{"compound": "InGa2AlSb4", "space_group": "R3m", "system": "+3% strain along the [0001] axis, no transverse cell relaxation", "method": "GGA-PBEsol", "energy relative to the unstrained cell [meV/atom]": 7.773, "uniaxial stress, positive in tension [GPa]": 2.748}
{"compound": "In6Se5S", "space_group": "Cm", "method": "PET-OMat-S+D3(BJ) (machine-learned potential)", "volume [Å³/atom]": 28.8}